According to GGA-PBE, PdCo$_5$NiAgIn$_4$ (Pmm2) has a ρ$_{calc}$ of 8.304 g/cm^3, an avg. NN distance r$_{NN}$ of 2.566 Å, an a of 4.520 Å, a b of 5.089 Å, a unit-cell parameter c of 8.927 Å and a mean bond length at the Ni site for 10-fold coordination of 2.594 Å.
At the GGA-PBEsol level, ordered LiTa$_{0.5}$Nb$_{0.5}$O$_3$ (R3) shows a ρ$_{calc}$ of 6.062 g/cm^3, an avg. NN distance r$_{NN}$ of 1.932 Å, an a of 5.138 Å, a unit-cell parameter c of 13.79 Å, a mean bond length at the Ta site for 6-fold coordination of 1.994 Å and a mean bond length at the Nb site for 6-fold coordination of 1.991 Å.